DFT results

Formula, Space group, Functional, N(EF) with SOC [per eV per atom], Atomisation energy per atom including spin-orbit effects [eV atom⁻¹]
Al3 C3 Sc2 Ta4, "C2/c, No. 15", r2SCAN, 0.57, 6.64
Nb3PtN, Cmcm, r2SCAN, 0.69, 6.64